DFT results

Within ωB97X-D3(BJ), the reactant complex of the gas-phase protolysis SiCl(CH3)2(OH) + H2O → SiCl(CH3)(OH)2 + CH4 (singlet) is found to have a H-C distance (bond that the reaction forms) of 3.78 Å and a H-C Mayer bond order (bond that the reaction forms) of 0.00.
Within ωB97X-D3(BJ), the gas-phase protonolysis TS for SiF$_{2}$(CH$_{3}$)$_{2}$ + HF → SiF$_{3}$CH$_{3}$ + CH$_{4}$ (on the singlet surface) is found to have a H-C distance (forming bond) of 1.32 Å and a H-C Mayer bond order (forming bond) of 0.46.
the transition state of the gas-phase protolysis Ni(CH2CHCH2)Cp + HBr → NiCpBr + CH3CHCH2 (triplet pathway) was studied in ωB97X-D3(BJ), where its H-C distance (forming bond) equals 2.31 Å and its H-C Mayer bond order (forming bond) equals 0.06.